First-principles data

PBEsol run on GaIn2P2Sb(100) surface (I-4m2), thickness t = 8.4 Å finished: IP = 4.54 eV
PBEsol run on CrBaO4(001) surface (Cmcm), thickness t = 7.9 Å finished: IP = 6.94 eV
TPSS run on Ra2TeH2(101) surface (I4/mmm), thickness t = 4.2 Å finished: IP = 3.19 eV
TM run on ZnCsAs(010) surface (C2/m), thickness t = 4.2 Å finished: IP = 3.02 eV
HSE06 run on Na2KCsTe2(11-20) surface (P-3m1), thickness t = 10.7 Å finished: IP = 4.37 eV
r²SCAN run on Hf2TiS6, neutral S vacancy in a sheet, 36-atom cell finished: IP = 5.48 eV
PBE0@PBE run on RbK2Cl3 (Immm), (010) surface, 9.5 Å film finished: IP = 7.54 eV
LDA run on α-cristobalite GeO2(101) surface (P41212), thickness t = 4.1 Å finished: IP = 8.54 eV
r2SCAN+D3(BJ) run on AsNbO4 (P-1), atomically thin sheet, 2-layer slab finished: IP = 6.53 eV
HSEsol run on NpNaCO5(100) surface (Pmn21), thickness t = 12.2 Å finished: IP = 3.83 eV
r²SCAN run on SrS3(100) surface (Aea2), thickness t = 16.9 Å finished: IP = 4.61 eV
LDA run on Zn2BeS3(010) surface (Imm2), thickness t = 5.5 Å finished: IP = 6.07 eV
WC run on wolframite-type MoMgO4(010) surface (P2/c), thickness t = 5.7 Å finished: IP = 6.81 eV
LDA run on Pt3TeS5 (Cm), atomically thin sheet, 1L nanosheet (remark: doubtful) finished: IP = 5.48 eV
HISS run on YSbS3(010) surface (P21/m), thickness t = 6.1 Å finished: IP = 6.27 eV
PBEsol+D3(BJ) run on Bi5SbS3Te6, Se replacing Te (site 2 of 6) in a sheet, 1 out of 12 (remark: doubtful) finished: IP = 5.05 eV
HSE06 run on K2Po(111) surface (Fm-3m), thickness t = 14.3 Å finished: IP = 3.91 eV
r2SCAN+SOC run on FrZnAs (P-6m2), (11-20) surface, 4.2 Å film finished: IP = 2.86 eV
SCAN+rVV10 run on Sn2SSe3 (P-1), atomically thin sheet, 1L nanosheet finished: IP = 6.43 eV
r2SCAN+D4 run on Cd2OSe(100) surface (Pnma), thickness t = 15.0 Å finished: IP = 5.03 eV
optPBE-vdW run on Hf2Zr2TiSe10 (Cm), sheet, 2 layers finished: IP = 5.63 eV
HSE06 run on Sn2ZrHfS8(100) surface (I-4m2), thickness t = 8.3 Å finished: IP = 6.64 eV
LDA run on Bi3GaO6 (P21/c), (001) surface, 4.1 Å film (remark: doubtful: the cell's symmetry or starting geometry may have kept it from a lower structure) finished: IP = 4.72 eV
r2SCAN+D3(BJ) run on Cd4BeSSe4(11-20) surface (R3m), thickness t = 6.2 Å finished: IP = 5.96 eV
PBEsol run on Ruddlesden-Popper SnBa2O4(100) surface (I4/mmm), thickness t = 8.3 Å finished: IP = 4.16 eV
mBEEF run on PdLi2I6 (P-31m), atomically thin sheet, 2-layer slab finished: IP = 6.60 eV
HSE06 run on AuScBaS3(110) surface (Cmcm), thickness t = 7.6 Å finished: IP = 5.58 eV
vdW-DF-cx run on In2Te5(II), atomically thin sheet, 2-layer slab finished: IP = 5.11 eV
mBEEF run on HfSn4SSe9, sheet (remark: doubtful) finished: IP = 6.41 eV
WC run on CdO, (101)-oriented film, around 10 Å in thickness finished: IP = 5.76 eV
HISS run on MgBa2P2(100) surface (Cmc21), thickness t = 4.4 Å finished: IP = 2.81 eV
PBEsol run on YAsO(100) surface (Imm2), thickness t = 3.9 Å finished: IP = 4.09 eV